r²SCAN run on Mn-Fe-Co compound MnFeCo2 in #123 finished: magnetization M = 2.31 μB per atom
r²SCAN run on Na-Eu-Ga compound NaEuGa4 in #187 finished: magnetization M = 0.00 μB per atom
r²SCAN run on Fe-Al compound Fe2Al in #164 finished: magnetization M = 1.60 μB per atom
r²SCAN run on francium technetium fluoride (Fr2TcF7) in #15 finished: magnetization M = 0.00 μB per atom
r²SCAN run on Cr-Mn-Fe compound CrMnFe in #164 finished: magnetization M = 0.00 μB per atom
r2SCAN+U+rVV10 run on potassium thallium chromium bromide (K3Tl3CrBr8) in #12 finished: magnetization M = 0.27 μB per atom
r²SCAN run on Sc-Mg-Al compound Sc12MgAl3 in #123 finished: magnetization M = 0.43 μB per atom
r²SCAN run on Ba-La-Pt compound Ba2LaPt in #129 finished: magnetization M = 0.03 μB per atom
r²SCAN run on PuMo2Si2C in #123 finished: magnetization M = 0.00 μB per atom
r²SCAN run on yttrium cobalt antimonide (YCo2Sb2) in #139 finished: magnetization M = 0.35 μB per atom
r²SCAN run on V-Ir-Ga compound V12IrGa3 in #47 finished: magnetization M = 0.00 μB per atom
r²SCAN run on Hf-Co-Cu-Al compound HfCoCuAl in #216 finished: magnetization M = 0.00 μB per atom
r²SCAN run on YCoRh2B in P4/mmm finished: magnetization M = 0.20 μB per atom
r²SCAN run on Ti-Cr compound Ti5Cr in #65 finished: magnetization M = 0.00 μB per atom
r²SCAN run on hafnium manganese germanide (HfMnGe) in #139 finished: magnetization M = 0.00 μB per atom
r²SCAN run on ytterbium nickel boride (Yb3Ni13B2) in #191 finished: magnetization M = 0.24 μB per atom